Computed values

At the HSE06 hybrid DFT level, Fe_i migration in quartz (SiO2) (P3221) (path: the lowest for long-range travel along one line, charge +2) (remark: the supercell may bias an open shell's anisotropy; not checked against measurements) shows a biaxial strain sensitivity of the activation energy for migration, (001) plane, tension positive of 3 meV/%, a smallest signed change in migration barrier per unit tensile strain over all orientations, uniaxial stress along [100] of -18 meV/% and a highest change in migration barrier per unit tensile strain over all orientations, uniaxial stress along [100] of 14 meV/%.